Simulation summary

| Formula | Symmetry | System | Method | Remark | Result |
|---|---|---|---|---|---|
| amorphous Al2O3 with 7.2 OH per nm² | - | reaction [C4H10O3P]* + Mo(cht)(CO)3 → [C4H10O3P]Mo(cht)(CO)2* + CO (Mo(cht)(CO)3 = tricarbonyl(cycloheptatriene)molybdenum) at a full inhibitor layer of butylphosphonic acid (bound by BuPO3H2 + OH* → PC4H10O3* + H2O; 5.4 per nm²), 1.11 nm² cell | optB88-vdW//r2SCAN+rVV10 | not checked against measurements; a higher saddle may lie on the way; from a constrained structure, not a true saddle; one patch of a glass that a learned potential made; the reference layer relaxed to a lower form; the slab has a lower form | transition-state energy (relative to the separated reactants) 1.85 eV; activation barrier (from the adsorbed state) 2.81 eV |
| gas-phase abstraction Ru(C6H6)(chd) + OH → Ru(cyclo[CH2CHCHCHCHCH])(C6H6) + H2O | - | chd: 1,3-cyclohexadiene | PW6B95-D3(BJ)//ωB97X-D3(BJ) | the same calculation in ωB97M-V missed its lab check on transition metals' reaction enthalpies | reaction enthalpy at 298 K -139.8 kJ/mol |
| Co(CO)$_{3}$ + NH$_{3}$ → CoH(NH$_{2}$)(CO)$_{3}$ (gas phase, oxidative addition) | - | - | ωB97X-D3(BJ) | a species has a lower, rearranged form | Hirshfeld charge on the Co in the product 0.01 e |
| anatase TiO$_{2}$(101) after fluorination to 10.3 F nm⁻² | - | reaction Ti* + 4 F* + 3 HCl(g) → Ti vacancy + TiFCl3(g) + 3 HF(g) at a top Ti atom (originally bonded to 4 O and 2 F), 1.16 nm² surface cell | ωB97M-V//r2SCAN+rVV10 | r2SCAN+rVV10 missed its lab check on which materials etch | overall reaction energy per atom removed 4.33 eV |
| the gas-phase reaction CH3NHCH2CH2N(CH3)CH3 → CH3NHCHCH2 + HN(CH3)2 | - | - | CCSD(T)//PBE0-D3(BJ) | not checked against measurements | reaction enthalpy at 298 K 48.9 kJ/mol |
| beta-Si$_{3}$N$_{4}$ | P6$_{3}$/m | Sb replacing N (Sb$_{N}$), 3-coordinate N site, mean N–Si bond length 1.74 Å, spin-only moments 1 μB (charge -1) and 0 μB (charge -2), charge -2 in a higher-lying local minimum | r2SCAN | it has rearranged away from the named sites; one charge is never the lowest (negative U); this method missed its lab check | transition level above valence band (-1/-2) 4.00 eV; transition level below conduction band (-1/-2) 0.99 eV |
| amorphous HfO$_{2}$ with 6.7 OH groups/nm² | - | surface Hf atom (bonded to 6 O, and to O of the adsorbate; 3.2 Å below the adsorbate-free surface's top heavy atom) beside intact adsorbed EtCOOH, adsorbate coverage of 0.84 per nm² | PBEsol ΔSCF on r2SCAN+rVV10 geometries | its lab check passed, but had no case like this; one small patch, and a learned potential made the glass; its calibration, in a metal, may not carry over; less sure for a transition metal in a compound | core-level Hf 4f7/2 binding energy (from the vacuum level of the adsorbate-free surface, calibrated to one measured line) 20.55 eV |
| Al | Fm$\bar{3}$m | step edge parallel to [011] between (100) terraces, obtained from the unreconstructed stepped (5 $\bar{1}$ 1) surface with single-layer steps and 7.1 Å terraces | RPBE on rescaled PBEsol geometries | the same calculation in r2SCAN+rVV10 missed its lab check | step formation energy per period 85 meV; step formation energy per length 29.6 meV/Å |